Simulation summary

## ordered In₀.₇₅Al₀.₂₅As (P4̄3m), Au-for-Al substitution, an ordered alloy
HSE06 results
nearest-neighbor Au-As distance (charge state +1): 2.48 Å
displacement of Au from the lattice site in charge state +1: 0.18 Å
nearest-neighbor Au-As distance (charge state 0): 2.51 Å
displacement of Au from the lattice site in charge state 0: 0.06 Å